First-principles data

compound  symmetry  case  functional  remark  result
KAg3CdC6N6  P312  neutral H interstitial, 34-atom cell  PBE0  -  computed gap between filled and empty levels 2.261 eV; net spin moment of the cell 1 μB; largest spin moment on one atom 0.362 μB
GaBP2  P3m1  Si substituting for B (site 2 of 2), 1 in 8  MS0  doubtful: it includes the strain energy of another functional's geometry  substitution energy 0.78 eV
Al5GaN5P  Cm  neutral N vacancy defect (site 5 of 5), calculated in a cell of 36 atoms  DFT (PBEsol)  -  largest spin moment on one atom 0.087 μB
Hg6PbCdSe8  Pm  -  DFT (r2SCAN)  -  energy of mixing from CdHg3Se4 and PbHg3Se4 in the Pmn21 structure 4.418 meV/atom
Tm2Ni2Al  Immm  -  r2SCAN+SOC  -  magnetic moment 0.65 μB per atom
Fe2Ru2V3  R-3m  -  DFT (PBEsol)  -  density of states within about 0.2 eV of the Fermi level 1.130 states/eV per atom; spin polarisation near the Fermi level 5.02 %; shear modulus (Hill average) 89.49 GPa; Young's modulus (Hill average) 234.8 GPa; elastic constant C11 365.9 GPa; elastic constant C12 167.7 GPa
L12 PtNi3  Pm-3m  Sc substituting for Pt, 1 in 8  DFT (PBEsol)  -  density of states within about 0.4 eV of the Fermi level 1.481 states/eV per atom; spin polarisation near the Fermi level -47.27 %; net spin moment of the cell 15.91 μB; largest spin moment on one atom 0.634 μB
KH2N  P21212  (010) surface, 10.5 Å film  HSE12s  -  ionization energy 3.90 eV
InZnAu4Sr (100)  I-4m2  film thickness 3.5 Å  DFT (PBEsol)  -  surface energy 1.06 J/m²
In2GeSTe2  P3m1  neutral Te vacancy defect (next to 6 In), 24-atom host supercell, chemical potentials taken from the elemental phases  DFT (r2SCAN)  -  formation energy 0.95 eV
Cr2Hf3N5 (001)  I4/mmm  film thickness 10.9 Å  DFT (r2SCAN)  -  density of states within about 0.2 eV of the Fermi level 0.313 states/eV per atom; spin polarisation near the Fermi level 17.44 %; largest spin moment on one atom 2.893 μB
CdPt2Ca2 (010)  Immm  film thickness 8.7 Å  DFT (r2SCAN)  -  surface energy 1.09 J/m²
MoV2Si  Ama2  -  DFT (r2SCAN)  -  lattice constant a 4.725 Å; lattice constant b 6.720 Å; lattice constant c 6.726 Å; density 7.026 g/cm³; mean distance to the nearest neighbour 2.429 Å; shortest distance between two atoms 2.362 Å
MoZr2O6  C2/m  -  DFT (r2SCAN)  -  reflectance at 589 nm 18.39 %; refractive index at 589 nm 2.493; extinction coefficient at 589 nm 0.133; refractive index at 193 nm 2.428; extinction coefficient at 193 nm 0.955
Sr5Al5Sn  P-6m2  neutral Sr vacancy (16-fold site), 44-atom cell  HSE12s  -  density of states within about 0.4 eV of the Fermi level 0.401 states/eV per atom
NbI3Br  C2/m  -  r2SCAN+rVV10  -  volume 34.3 Å³ per atom